Computed values

Ni2Cu2InSn (#187)
functional: rSCAN
remark: doubtful: it includes the strain energy of another functional's geometry
ΔE_f: -0.04 eV atom⁻¹

NbS2 (#194), started as P63/mmc
functional: r²SCAN+D3(BJ)
ΔE_f: -1.28 eV atom⁻¹
measured: NbS2 (phase not stated): formation enthalpy -356 kJ/mol (298.15 K)

ordered NaCdGe0.5Sn0.5 (#187)
functional: hybrid DFT (HSE06)
ΔE_f: -0.07 eV atom⁻¹

Cr8Co6PdPt (P2/m)
functional: SevenNet-l3i5 (machine-learned potential)
remark: doubtful: it relaxed to a cell whose proportions differ from the given one's by over 8%
ΔE_f: 0.03 eV atom⁻¹

CaAuP (P-6m2)
functional: DFT (PBEsol)
remark: doubtful: it includes the strain energy of another functional's geometry
ΔE_f: -0.91 eV atom⁻¹

Na2AuCoO4 (Pm)
functional: MS1
remark: doubtful: it includes the strain energy of another functional's geometry
ΔE_f: -1.18 eV atom⁻¹

Hg8SeTe7 (Pmm2)
functional: DFT (PBEsol)
ΔE_f: -0.15 eV atom⁻¹

CsGaCl3 (#225)
functional: DFT (LDA)
ΔE_f: -1.62 eV atom⁻¹

In4Al2N3As3 (#156)
functional: hybrid DFT (HSE06)
remark: doubtful: it includes the strain energy of another functional's geometry
ΔE_f: -0.05 eV atom⁻¹

WSn2S4Se2 (#12)
functional: rev-vdW-DF2
ΔE_f: -0.42 eV atom⁻¹

Sc4Co2Cu (#166)
functional: DFT (r2SCAN)
ΔE_f: -0.18 eV atom⁻¹

C3H7NO2Te (#19)
functional: r²SCAN+D3(BJ)-ATM
ΔE_f: -0.40 eV atom⁻¹

kesterite Cu2ZnGeTe4
functional: hybrid DFT (HSE06)
remark: doubtful: it includes the strain energy of another functional's geometry
ΔE_f: -0.31 eV atom⁻¹

La2Ni17 (#166)
functional: DFT (r2SCAN)
remark: doubtful: it includes the strain energy of another functional's geometry
ΔE_f: -0.13 eV atom⁻¹

ordered HgS0.25Se0.25Te0.5 (#12)
functional: vdW-DF2
ΔE_f: -0.08 eV atom⁻¹

Cr4BC (P4/mbm)
functional: DFT (PBEsol)
ΔE_f: -0.24 eV atom⁻¹

TiPt3Li2 (Cmmm)
functional: hybrid DFT (HSE06)
ΔE_f: -0.87 eV atom⁻¹

Lu3BiO6 (#148)
functional: SevenNet-0 (machine-learned potential)
ΔE_f: -3.02 eV atom⁻¹

C6H6N2OS2 (#4)
functional: revTPSS
remark: doubtful: it includes the strain energy of another functional's geometry
ΔE_f: -0.04 eV atom⁻¹

PtAuAs2 (#164)
functional: DFT (LDA)
ΔE_f: -0.01 eV atom⁻¹

KCdPS4 (#82)
functional: DFT (LDA)
remark: doubtful: it includes the strain energy of another functional's geometry
ΔE_f: -0.64 eV atom⁻¹

ordered Hf0.5Zr0.5N (#187), started as P3m1
functional: vdW-DF2
remark: doubtful: it includes the strain energy of another functional's geometry
ΔE_f: -1.79 eV atom⁻¹

AuSn4Sb (#166)
functional: DFT (PBEsol)
ΔE_f: -0.03 eV atom⁻¹

Zn2Cd2S2TeSe (P4/mmm)
functional: DFT (r2SCAN)
ΔE_f: -0.43 eV atom⁻¹

Zr2RhCu3Al2 (P3m1)
functional: optPBE-vdW
remark: doubtful: it includes the strain energy of another functional's geometry
ΔE_f: -0.49 eV atom⁻¹

Ru5Al6 (#71)
functional: BEEF-vdW
ΔE_f: -0.58 eV atom⁻¹

CsGeSbI6 (#149)
functional: DFT (r2SCAN)
ΔE_f: -0.82 eV atom⁻¹

AsSe2 (#166)
functional: RPA@r²SCAN
ΔE_f: 0.02 eV atom⁻¹

Ti6PdSn (#147)
functional: hybrid DFT (HSE06)
remark: doubtful: it includes the strain energy of another functional's geometry
ΔE_f: -0.35 eV atom⁻¹

LuSeH (#187)
functional: MACE-MPA-0+D3(BJ) (machine-learned potential)
ΔE_f: -1.55 eV atom⁻¹

ScTlTe3 (Cmc21)
functional: r²SCAN+rVV10
remark: doubtful: it includes the strain energy of another functional's geometry
ΔE_f: -0.74 eV atom⁻¹

BaSb (#194)
functional: SCAN
remark: doubtful: it includes the strain energy of another functional's geometry
ΔE_f: -1.11 eV atom⁻¹